First-principles data

crystal & space group & theory & result & measured \\
\hline
SrMo2SnAs6 & P1 & DFT (r2SCAN) & net magnetic moment μ 0.00 μB per atom & - \\
RuHfZnO$_{6}$ & P4$_{2}$nm & DFT (r2SCAN) & formation energy -1.93 eV per atom & - \\
V$_{4}$Cu$_{11}$O$_{16}$ & P$\bar{4}$m2 & DFT (r2SCAN) & formation energy -1.40 eV per atom & - \\
cotunnite-type zirconia & - & DFT (r2SCAN) & crystallographic density D$_{x}$ 6.74 g cm⁻³; decomposition energy (negative if stable) 89 meV per atom; atomization energy per atom 7.44 eV per atom & ZrO2 (monoclinic, P21/c): cohesive energy = 7.562 eV per atom (0 K); ZrO2 (phase not stated): density = 6.1 g/cm³ (ceramic, approximate value) \\